Q: What does PBEsol give for diffusion of the pair of substitutional Sn and a vacancy on Ni sites along the (110) twin boundary in MnP-type NiSi (remark: not checked against measurements; the defect's lowest form includes an antisite, and might come apart)?
A: The energy change on moving the defect from bulk NiSi to the boundary (negative if energetically favourable) is -1.08 eV.